Formula	Symmetry	Method	Remark	Formation energy from the elements [eV per atom]
orthorhombic Ta2NbPtS8	Pmm2	r2SCAN+rVV10	-	-0.99
orthorhombic Y2IrSi	Amm2	r2SCAN meta-GGA	-	-0.95
tetragonal HfW2VC4	I4/mmm	r2SCAN+D3(BJ)-ATM+SOC	doubtful: it includes the strain energy of another functional's geometry	-0.30
Au3Ga3S3Te2Se	P31m	HSE06+D3(BJ)	-	-0.23
hexagonal Ag3AlB8	P6/mmm	DFT-LDA	-	0.36
trigonal KLiBe2P2	P-3m1	MS0	-	-0.61
trigonal In3Al3P5Sb	P3m1	DFT (PBEsol)	-	-0.28
Al7P4SbAs2	P1	BEEF-vdW	-	-0.51
Mg4BeCdTe6	Cm	r2SCAN meta-GGA	-	-0.86
Ga3B2NSb4	R3m	r2SCAN meta-GGA	-	0.26
TiMo2GaC2	P63/mmc	HSE06 hybrid DFT	-	-0.52
hexagonal TaSnSe2	P-6m2	HSE06 hybrid DFT	-	-0.71
Ag2MnInO4	C2/m	N12	doubtful: it includes the strain energy of another functional's geometry	-0.98
rhombohedral InGaPAs	R3m	DFT (PBEsol)	-	-0.24
CuSc2O	R3m	DFT (PBEsol)	-	-1.48
tetragonal Sn3Si7	I-4m2	AM05+SOC	doubtful: it includes the strain energy of another functional's geometry	0.13